Calculated properties

Task: estimate the PBEsol result for Ti2Ge (P-62m).
Answer: density of states N(E) averaged over approximately E_F ± 0.2 eV 0.595 states/eV per atom

Q: What does r2SCAN give for Al6Si5 (R-3c)?
A: The heat of formation is 0.14 eV per atom.

Task: estimate the r2SCAN result for In3GaAl2As6 (P-4m2).
Answer: hole conductivity effective mass (directional harmonic mean) 0.137 mₑ

Task: estimate the r2SCAN result for Sr3PCl3 (Pm-3m) (remark: without LO-TO splitting).
Answer: top zone-centre optical mode 230 1/cm

Q: What does HSE06 give for MgSnZn2Te4 (I-4)?
A: The calculated direct gap E_g,dir is 1.846 eV and the hole conductivity effective mass (directional harmonic mean) is 0.608 mₑ.

Q: What does rVV10 give for MgSnO2 (I4mm) (biaxially strained by -0.5% in the (100) plane) (remark: without LO-TO splitting)?
A: The top zone-centre optical mode is 554 1/cm.

Q: What does r²SCAN+D3(BJ) give for Lu2S3 (Pnma)?
A: The lowest optical-branch frequency at the BZ center (negative for an imaginary mode) is 47.25 1/cm.

Task: estimate the PET-MAD-S 1.6 (machine-learned potential) result for BaW2S6 (C2/m).
Answer: atomic volume 25.4 Å^3/atom

Task: estimate the MACE-MPA-0 (machine-learned potential) result for YTi2Al4 (I4/mmm).
Answer: atomic volume 18.2 Å^3/atom

Q: What does MS-PBEl give for RuRh2In (Fm-3m)?
A: The density of states N(E) averaged over approximately E_F ± 0.2 eV is 1.248 states/eV per atom, the mean carrier speed at the Fermi energy is 2.146 10⁵ m/s, the electron spin polarization in an energy window around E_F is -62.85 % and the maximum local spin moment is 2.133 μ_B.

Task: estimate the HSE06 result for ZnTe (R3m).
Answer: calculated direct gap E_g,dir 2.253 eV
When ZnTe (cubic, F-43m) is measured, the band gap is 2.2 eV (298 K).

Task: estimate the PBEsol result for ordered AgAlS1.5Se0.5 (C2) (remark: without LO-TO splitting).
Answer: top zone-centre optical mode 431 1/cm

Task: estimate the PBEsol result for SrBaNI (P63mc).
Answer: C33 82.98 GPa, C44 21.74 GPa, Poisson's ratio (Voigt–Reuss–Hill average) 0.281, aggregate compressional wave velocity V_P 3.671 km/s, speed of sound (shear waves, polycrystal) 2.025 km/s and Debye temperature from elastic constants 220.6 K

Q: What does PET-OMAD-S (machine-learned potential) give for CaTl2Te4 (Cccm)?
A: The lowest optical-branch frequency at the BZ center (negative for an imaginary mode) is 10.19 1/cm.

Task: estimate the HSE06 result for WAs2 (P-6m2).
Answer: C44 66.97 GPa, Poisson's ratio (Voigt–Reuss–Hill average) 0.277, aggregate compressional wave velocity V_P 4.705 km/s, speed of sound (shear waves, polycrystal) 2.612 km/s and Debye temperature from elastic constants 325.7 K

Task: estimate the r²SCAN+rVV10 result for ordered In0.2Ga0.6Al0.2As0.4Sb0.6 (Cm).
Answer: calculated bandgap energy 0.57 eV

Task: estimate the HSE06+D3 result for YHBr2 (P63/mmc) (biaxially strained by -2.4% in the (0001) plane).
Answer: calculated bandgap energy 4.68 eV

Q: What does r2SCAN give for AgPdCuSn (I-4m2)?
A: The bulk resistivity × MFP, basal plane is 9.339 10⁻¹⁶ Ω m² and the ρλ figure of merit for c-axis transport is 8.720 10⁻¹⁶ Ω m².

Q: What does HSE06 give for ordered EuAg3Al0.5Ga1.5 (P-6m2)?
A: The atomic volume is 20.9 Å^3/atom.

Task: estimate the PBE0 result for Cd3Se2Te (P3m1).
Answer: calculated direct gap E_g,dir 1.605 eV

Q: What does PET-OMat-S (machine-learned potential) give for ordered Hg0.25Cd0.75S0.25Te0.75 (R3m)?
A: The Voigt–Reuss–Hill shear modulus is 13.98 GPa, the isotropic Young's modulus in the Voigt–Reuss–Hill (VRH) scheme is 37.25 GPa, the C11 is 59.00 GPa, the C12 is 26.79 GPa, the C13 is 24.20 GPa and the C33 is 64.78 GPa.

Q: What does PBEsol give for In5PAs4 (I-4m2)?
A: The heat of formation is -0.19 eV per atom.

Task: estimate the HSE06 result for ordered Ag2ZnIn0.5Ga0.5 (Cmmm) (+0.75% [001] uniaxial strain).
Answer: lowest optical-branch frequency at the BZ center (negative for an imaginary mode) 37.10 1/cm

Q: What does r2SCAN give for InHf4N4 (I4/m)?
A: The lowest optical-branch frequency at the BZ center (negative for an imaginary mode) is 34.52 1/cm.